Computed values

Q: What does r2SCAN+rVV10 give for LaVS4 (space group P1, #1) (remark: the magnetic order is undecided)?
A: The net spin moment is 0.0 μB per atom.